When the band of the symmetric N-C stretch of CH3 bonded to N (mixed with the rock of CH3 bonded to N; Si-N stretch of N bonded to two C and Si; one mode per cell) at the reacting site after the step SiMe3(NMe2) → SiMe3* + NMe2* on bare buckled-dimer Si(100)-p(2×2) surface (1.2 nm² supercell) is calculated with GGA-PBEsol (remark: the product may have lower forms), the average length of the bonds undergoing the stretching vibration is 1.445 Å. We ran optB88-vdW//r²SCAN+rVV10 on the reaction [C2H5O]* + Hf(MeCp)2Me(OMe) → Me* + [C2H5O]Hf(MeCp)2(OMe) (Hf(MeCp)2Me(OMe) = methoxo(methyl)bis(methylcyclopentadienyl)hafnium) at a full inhibitor layer of ethanol (bound by EtOH → C2H5O* + ½ H2; 6.7 per nm²) on clean tungsten (110) surface (1.48 nm² surface unit cell) (remark: not checked against measurements; the separated products may be too high) and found that its overall reaction energy, separated reactants to separated products is 0.22 eV.